Simulation summary

NbMoRu2 (P4/mmm), +1.5% biaxial strain in the (100) plane by PET-OMAD-S (machine-learned potential) → lowest Γ-point phonon frequency excluding acoustic modes (imaginary reported as negative) 86.26 cm-1
Mg<sub>2</sub>SO (P4/mmm, #123) by GGA-PBEsol → lowest Γ-point phonon frequency excluding acoustic modes (imaginary reported as negative) -197.1 cm-1, relative permittivity ε<sub>r</sub> (electronic contribution, averaged over directions) 4.574
ScAlN2 (R-3m), +3% uniaxial strain along [11-20], other dimensions held by PET-OMat-S (machine-learned potential) → lowest Γ-point phonon frequency excluding acoustic modes (imaginary reported as negative) 183.2 cm-1
K2LiAs (P63/mmc) by GGA-PBEsol → lowest Γ-point phonon frequency excluding acoustic modes (imaginary reported as negative) 54.67 cm-1
ordered Sc<sub>0.75</sub>Ga<sub>0.25</sub>N (P4/mmm, #123) by r²SCAN → lowest Γ-point phonon frequency excluding acoustic modes (imaginary reported as negative) -76.14 cm-1
Sn<sub>11</sub>Si (Cm, #8) by GGA-PBE → lowest Γ-point phonon frequency excluding acoustic modes (imaginary reported as negative) 31.04 cm-1
CuAu-ordered Ga<sub>0.5</sub>Al<sub>0.5</sub>As by GGA-PBEsol → lowest Γ-point phonon frequency excluding acoustic modes (imaginary reported as negative) 81.52 cm-1
lanthanum lutetium oxide (LaLuO<sub>3</sub>) (P6<sub>3</sub>/mmc, #194) by MACE-MPA-0 (machine-learned potential) → lowest Γ-point phonon frequency excluding acoustic modes (imaginary reported as negative) 54.95 cm-1
Ga<sub>2</sub>NAs (P3m1, #156) by GGA-PBEsol → lowest Γ-point phonon frequency excluding acoustic modes (imaginary reported as negative) 71.30 cm-1
molybdenum diselenide (MoSe<sub>2</sub>), 2D slab, +2.4% uniaxial strain in its plane, at right angles to a shortest lattice vector by PET-OMat-S (machine-learned potential) → lowest Γ-point phonon frequency excluding acoustic modes (imaginary reported as negative) 159.9 cm-1
Al3GaS6 (R3), +0.75% uniaxial strain along [0001] by GGA-PBE → lowest Γ-point phonon frequency excluding acoustic modes (imaginary reported as negative) 106.6 cm-1, relative permittivity ε<sub>r</sub> (electronic contribution, averaged over directions) 8.039, n<sub>avg</sub> (long-wavelength limit, mean over directions) 2.835, optical birefringence (extraordinary minus ordinary) 0.042
rock-salt tantalum carbide (Fm-3m, #225), +3% uniaxial strain along [001] by GGA-PBEsol → lowest Γ-point phonon frequency excluding acoustic modes (imaginary reported as negative) 459.7 cm-1
Ni<sub>4</sub>TiGeO<sub>8</sub> (F-43m, #216) by MACE-MPA-0 (machine-learned potential) (remark: not the ground state) → lowest Γ-point phonon frequency excluding acoustic modes (imaginary reported as negative) 144.0 cm-1
GeSi4C5 (R3m) by PET-OMAD-S (machine-learned potential) → lowest Γ-point phonon frequency excluding acoustic modes (imaginary reported as negative) 126.2 cm-1
KCuH<sub>3</sub> (I4/mcm, #140), -2.4% uniaxial strain along [110] by GGA-PBEsol (remark: doubtful: the cells may differ in a second way, such as a distortion that only some of them made, so their differences needn't come from the stated change) → lowest Γ-point phonon frequency excluding acoustic modes (imaginary reported as negative) 75.47 cm-1
ZrTa (P-3m1, #164) by GGA-PBE → lowest Γ-point phonon frequency excluding acoustic modes (imaginary reported as negative) -87.37 cm-1
ordered Cd<sub>0.2</sub>Hg<sub>0.4</sub>Zn<sub>0.4</sub>Te (Imm2, #44) by GGA-PBEsol → lowest Γ-point phonon frequency excluding acoustic modes (imaginary reported as negative) 17.96 cm-1
rubidium telluride (Rb<sub>2</sub>Te) (P6<sub>3</sub>/mmc, #194), at 4.5 GPa by PET-MAD-S 1.6 (machine-learned potential) → lowest Γ-point phonon frequency excluding acoustic modes (imaginary reported as negative) 57.72 cm-1
ordered CuInS<sub>1.5</sub>Se<sub>0.5</sub> (C2, #5), +1% uniaxial strain along [010], other dimensions held by GGA-PBEsol → lowest Γ-point phonon frequency excluding acoustic modes (imaginary reported as negative) 67.40 cm-1
In<sub>3</sub>AsSb<sub>2</sub> (I-4m2, #119), +1.5% biaxial strain in the (001) plane by PET-MAD-S 1.6 (machine-learned potential) → lowest Γ-point phonon frequency excluding acoustic modes (imaginary reported as negative) 42.47 cm-1
anatase hafnia (I4<sub>1</sub>/amd, #141) by GGA-PBEsol → lowest Γ-point phonon frequency excluding acoustic modes (imaginary reported as negative) 115.5 cm-1, relative permittivity ε<sub>r</sub> (electronic contribution, averaged over directions) 4.140, n<sub>avg</sub> (long-wavelength limit, mean over directions) 2.035, optical birefringence (extraordinary minus ordinary) -0.025 [observed: HfO2 (phase not stated): electronic permittivity 4 (from refractive index squared), refractive index 1.95 (infrared)]
tantalum phosphide (TaP) (P-6m2, #187), on the lattice of MoP by PET-MAD-S 1.6 (machine-learned potential) → lowest Γ-point phonon frequency excluding acoustic modes (imaginary reported as negative) 409.6 cm-1
1T-platinum diselenide by rev-vdW-DF2 → lowest Γ-point phonon frequency excluding acoustic modes (imaginary reported as negative) 162.4 cm-1
hcp Li (P63/mmc), +2% uniaxial strain along [11-20] by GGA-PBE (remark: doubtful) → lowest Γ-point phonon frequency excluding acoustic modes (imaginary reported as negative) 117.7 cm-1
ScInGa2O6 (R3) by GGA-PBEsol → lowest Γ-point phonon frequency excluding acoustic modes (imaginary reported as negative) 149.5 cm-1
LaHg<sub>2</sub> (P6/mmm, #191), -3% biaxial strain in the (0001) plane by PET-OMat-S (machine-learned potential) → lowest Γ-point phonon frequency excluding acoustic modes (imaginary reported as negative) 32.38 cm-1
NiAs-type MnSe (P63/mmc), +1% uniaxial strain along [1-100] by GGA-PBE → lowest Γ-point phonon frequency excluding acoustic modes (imaginary reported as negative) 73.74 cm-1
cubic mercury telluride (F-43m, #216), +2.4% uniaxial strain along [001], other dimensions held by GGA-PBEsol → lowest Γ-point phonon frequency excluding acoustic modes (imaginary reported as negative) 102.7 cm-1
ordered CdS<sub>0.25</sub>Se<sub>0.5</sub>Te<sub>0.25</sub> (P3m1, #156), +1% biaxial strain in the (0001) plane by Stillinger-Weber (force field) → lowest Γ-point phonon frequency excluding acoustic modes (imaginary reported as negative) 46.10 cm-1
LiGaAsCl (I2<sub>1</sub>2<sub>1</sub>2<sub>1</sub>, #24), at 3 GPa by GGA-PBE → lowest Γ-point phonon frequency excluding acoustic modes (imaginary reported as negative) 74.93 cm-1
SiH (P-3m1, #164) by rev-vdW-DF2 → lowest Γ-point phonon frequency excluding acoustic modes (imaginary reported as negative) 384.2 cm-1
PtPdSn<sub>2</sub> (P-3m1, #164) by GGA-PBE → lowest Γ-point phonon frequency excluding acoustic modes (imaginary reported as negative) 85.49 cm-1